Computed values

Within RPBE//rev-vdW-DF2, the elementary step Hf(NH2)I* → Hf(NH2)* + I* at the Hf/N-terminated (100) surface of HfN (remark: this method puts whole depositions too far uphill) is found to have a ΔEr (each adsorbed species calculated separately) of 0.76 eV.